Formula & Space group & Functional & Average distance from the Cu site to its 12 nearest neighbors [angstrom] \\
\hline
monoclinic Cu$_7$Au$_3$ & C2/m, no. 12 & r²SCAN & 2.660 \\